Calculated properties

- HgCd3S3Se (space group R3m), fixed HgZn3S3Se cell: B3LYP (remark: without LO-TO splitting) highest phonon wavenumber at q = 0 (without LO–TO splitting) 353 cm-1
- Be2STe (space group I-42d): GAM K_0 66 GPa